First-principles data

compound, symmetry, system, theory, remark, result
amorphous hydrogenated silicon carbonitride (a-SiCN:H) containing 39 at.% hydrogen (Si36N22C28H54 model), -, "reaction Si-H + H2 → Si-H + H2 of one molecule with one Si-H bond, at one 1.49 Å bond picked for a low transition state, with the attacked Si bonded to 1 H, 2 N and 1 C, and the leaving H to 1 Si", r2SCAN+rVV10, not checked against measurements; the glass is a bond-switching model, energy of the pre-reaction complex relative to the gas-phase molecule and the bare glass -0.11 eV
"initially bare Al(111), after adsorbing 1.2 O per nm²", -, 0.83 nm² cell, r2SCAN+rVV10, -, "avg. Bader charge of O(ads) (fcc hollow, bound to 3 Al) -1.83 e; ⟨d(O–Al)⟩ for added O with 3-fold Al coordination in an fcc hollow 1.840 Å"
GaInZnO4, No. 160, substitutional lithium impurity at the gallium site (Li_Ga), DFT (r2SCAN), this charge state isn't settled, "shortest Li–O bond length, q = +1 1.89 Å; off-center distance of the Li dopant, charge state +1 0.34 Å"
Al-terminated (001) surface of θ-CuAl2 with one first-layer Al atom replaced by O, -, O relaxes off the site, rev-vdW-DF2, "this method missed its lab check on pure metals; metastable, as the impurity lies lower away from the site", ΔE for host + H2O(g) → host with O replacing one Al + H2(g) + Al(s) -0.92 eV; energy of segregation from the corresponding site 4.7 Å deep to this site (negative if favorable) -0.32 eV
diffusion of the Ge interstitial or interstitialcy along the Σ19 (331)[1-10] symmetric tilt grain boundary in diamond-cubic Si, -, charge 0, DFT (r2SCAN), not checked against measurements, "[1-10] migration barrier 0.37 eV; [11-6] migration barrier 1.92 eV; lowest activation energy for migration along the boundary minus that in the bulk -0.08 eV; migration barrier in the easiest direction minus the bulk's, plus the segregation energy -1.65 eV"
H-terminated Ge(110) (one H per surface Ge atom), -, "etch step (*Ge)(*GeH)2GeH + H2O(g) → (*GeH)2GeH(OH) + *GeH (H2O breaking the Ge-Ge back bond), 1.36 nm² cell", r2SCAN+rVV10, the saddle covers only a later part of the step, Ge-O distance at the transition state (a bond that the reaction forms) 1.92 Å; Ge-H distance at the transition state (a bond that the reaction forms) 1.84 Å; scissile O–H bond length in the transition structure 1.19 Å; TS bond distance of the Ge–Ge bond cleaved in the reaction 3.82 Å; lower-bound value of the transition structure's imaginary frequency 528 cm-1
amorphous HfO2 with 6.7 OH per nm², -, "reaction O-H* + HfI4 → O-HfI3* + HI at a full inhibitor layer of acetylacetone (enol) (bound by Hacac + OH* → C5H7O2* + H2O; 3.3 per nm²), 1.19 nm² cell, gas at 10 Pa", transition-state theory on ωB97M-V//r2SCAN+rVV10, "not checked against measurements; a surface atom is drawn up, over an unknown barrier; an unconfirmed saddle; one patch of a glass that a learned potential made; with estimated vibrations", "Arrhenius activation energy for reaction from the adsorbed state (250 °C) 1.13 eV; log10(k/s⁻¹) from the adsorbed state at 250 °C 1.5; decadic logarithm of the reverse reaction rate constant, k in s⁻¹, at 250 °C 6.9; log10 γ (γ = reaction probability per collision) at 250 °C -10.9"
SiMe3(NHSiMe3) adsorbed on bare Ta(110), -, "coverage 0.81 per nm², intact", r2SCAN+rVV10, -, surface deformation energy 0.52 eV; energy cost of distorting the adsorbate from its free geometry to its adsorbed geometry 0.61 eV; ΔE_int of the deformed adsorbate and slab -2.01 eV; adsorption energy contribution from nonlocal vdW correlation -0.77 eV
amorphous In-Ga-Zn oxide (In:Ga:Zn = 2:1:1), -, "In atom (neighbours O at 2.04, 2.10, 2.11 and 2.18 Å; nearest metal Zn at 2.92 Å; 2.57 Å from the defect) at an O vacancy (charge +1; the missing O was bonded to 3 In and 1 Zn; nearest metals In at 2.1 Å, Zn at 2.2 Å, In at 2.2 Å, In at 2.6 Å and Ga at 3.3 Å)", LAK on r2SCAN geometries, a learned potential made the glass; it may ionize in a larger cell; this form is never the stable one in HSE06, s-like net spin within the atom's PAW radius 0.007 electrons; p component of the local spin magnetization in the PAW sphere 0.000 electrons; d-orbital spin population in the atom's PAW sphere 0.000 electrons
gas-phase reaction Al(CH3)BrCl → AlCl + CH3Br, -, -, ωB97M(2)//PBE0-D3(BJ), the same calculation in ωB97M-V missed its lab check on main-group barriers; the program warned about an electronic state, "ΔH‡(298 K), single step 425.3 kJ/mol"
low-cristobalite SiO2(101) (single-silanol coverage: 4.9 nm⁻²), -, "band of the bend of OH bonded to Si (mixed with the motion of the slab's own bonds; the higher in wavenumber of 2 such; 2 modes per cell) at the reacting site before the step O-H* + SiMe3Cl → O-SiMe2Cl* + CH4, 1.6 nm² cell", r2SCAN+rVV10, such values missed their lab check in r2SCAN+rVV10, intensity-weighted band centre (harmonic) 980 cm-1
[CrF3(H2O)3] + F⁻ = [CrF4(H2O)2]⁻ + H2O in water, -, -, r2SCAN-D4/SMD//B3LYP-D4 with no outer waters, the same calculation in ωB97M-V/SMD missed its lab check; the method's mean absolute error on like measurements is 8.8 log units; a structure keeps a stray imaginary mode, common logarithm of the equilibrium binding constant at 25 °C 16.3